Computed values

[r2SCAN+D3(BJ)] I2Br (C2), +1% uniaxial strain along [100]: lattice constant a = 7.089 Å, lattice constant b = 5.553 Å, lattice constant c = 12.71 Å, density = 4.538 g/cm³, mean distance to the nearest neighbour = 2.757 Å, shortest distance from I to its first shell of neighbours = 2.713 Å